SiO₂(101) (α-cristobalite, 4.9 single silanols/nm²), band of the Si-O stretch of O bonded to Hf and Si (mixed with the Hf-O stretch of O bonded to Hf and Si; one mode per cell) at the reacting site after the step O-H* + Hf(MeCp)2Me(OMe) → O-Hf(MeCp)Me(OMe)* + MeCpH, lateral cell size 1.6 nm² by PBEsol (remark: not checked against measurements; the product may have lower forms) → infrared intensity (per cell, field normal to the surface) 420 km/mol